DFT results

According to HSE06, silicon monoselenide (SiSe) [#141] has a calculated least direct gap of 1.66 eV, a calculated band gap with spin-orbit coupling of 1.65 eV, a density of 2.79 g/cm³ and an energy above competing phases of 71 meV/atom.
At the HSE06 level, Ag2CdSiSeS3 [Cm] shows a calculated least direct gap of 2.01 eV and a calculated band gap with spin-orbit coupling of 1.86 eV.
According to HSE06, CdHCl3 [#11] has a calculated least direct gap of 5.15 eV.
At the HSE06 level, PmTiSbO6 [#149] (remark: 4f levels left out) shows a calculated least direct gap of 4.97 eV and a calculated band gap with spin-orbit coupling of 4.75 eV.